Calculated properties

r²SCAN + T-matrix and Boltzmann transport run on β-silicon nitride, nitrogen-site hydrogen (H_N), N site at Wyckoff 2c (C3 axis), q = 0, H relaxed off-site, 1×10²⁰ defects/cm³, orientational average (remark: this method missed its lab check; this method makes the pure crystal's conductivity far too high; rough, as an atom is too loosely held to be harmonic) finished: defect-induced thermal resistivity at 300 K = 8.3 m K/kW